Simulation summary

Crystal; Symmetry; Theory; Length of lattice vector a [angstrom]; Cell parameter along the c axis [angstrom]; Volumetric mass density [g/cm3]; Average nearest-neighbour interatomic distance [angstrom]
NaAg2InCl6; R3; GGA-PBEsol; 6.733; 18.02; 3.987; 2.566